Task: estimate the PET-OMat-S (machine-learned potential) result for Ti₂ZrMoSeS₇ [No. 8] (remark: doubtful: it includes the strain energy of another functional's geometry).
Answer: energy of mixing from Ti2ZrMoSe8 and Ti2ZrMoS8 in the C2/m structure -1.969 meV/atom